Calculated properties

compound & space group & system & theory & remark & result \\
\hline
Pd$_2$NiSi$_4$ & C2/m & - & revTPSS & doubtful: it includes the strain energy of another functional's geometry & formation energy per atom -0.40 eV per atom \\
ordered Sr$_{0.5}$Ca$_{0.5}$Ga$_2$ & F-43m & neutral strontium-on-calcium antisite defect, 48-atom cell, from the pure elements & SevenNet-0 (machine-learned potential) & - & formation energy 0.08 eV \\